- polar orthorhombic HfO₂ (space group Pca2₁), Si_Hf–Si_Hf complex: HSE (remark: the host may rearrange around Si_Hf–Si_Hf(+2)) net spin moment (charge +2) 2 μB